Calculated properties

Crystal & Symmetry & System & Method & Remark & log10 of the diffusion coefficient in m²/s at 100 °C & log10 of the diffusion coefficient in m²/s at 400 °C & log10 of the diffusion coefficient in m²/s at 800 °C & Diffusion activation energy Q (from the slope of the Arrhenius plot at 400 °C) [eV] & log₁₀[D₀/(m² s⁻¹)] at 400 °C \\
\hline
aluminum (Al) & Fm$\bar{3}$m & diffusion of interstitial He & RPBE + harmonic transition-state theory on rescaled r²SCAN geometries and vibrations & not checked against measurements; rough, as the barrier is comparable to kT; most of the impurity would be trapped at vacancies, so a measured diffusivity would be lower & -7.4 & -7.0 & -6.9 & 0.06 & -6.6 \\
trinickel silicide (Ni$_3$Si) & Pm$\bar{3}$m & diffusion of interstitial S & r²SCAN + harmonic transition-state theory & not checked against measurements; the small cell strains the interstitial, raising its energy; the small cell strains the saddle, raising its energy; one hop wasn't confirmed by a DFT saddle, so a barrier may be higher; most of the impurity would be trapped at vacancies, so a measured diffusivity would be lower & -13.2 & -10.3 & -9.1 & 0.45 & -6.9 \\
rhodium silicide (RhSi) & Pnma & diffusion of interstitial P, at rest P takes a site of Si and pushes that atom out, in the fastest direction, along [010] & r²SCAN+rVV10 + harmonic transition-state theory on rescaled r²SCAN geometries and vibrations & not checked against measurements; the lowest interstitial has a host atom off its site, which may take a high barrier to reach; in the undisturbed crystal it would dissolve less, bind to vacancies more strongly and perhaps move faster; one saddle of the network is mostly a move of host atoms, with an assumed prefactor; one hop wasn't confirmed by a DFT saddle, so a barrier may be higher; most of the impurity would be trapped at vacancies, so a measured diffusivity would be lower; reaching this path from the most stable site may cost more & -21.3 & -15.2 & -12.4 & 1.01 & -7.6 \\
TaSi2 & P6222 & P migration by the interstitial mechanism, on the way P takes a site of Si and pushes that atom out, in the fastest direction, along [001] & RPBE + harmonic transition-state theory on rescaled r²SCAN geometries and vibrations & not checked against measurements; one saddle of the network is mostly a move of host atoms, with an assumed prefactor; most of the impurity would be trapped at vacancies, so a measured diffusivity would be lower & -14.9 & -11.1 & -9.4 & 0.63 & -6.4 \\